Calculated properties

With PBE, we obtain for MnAl2Te4 (I-42m, tetragonal) a computed largest gap near EF of 0.759 eV and a computed gap between the highest occupied and lowest unoccupied levels of 0.759 eV.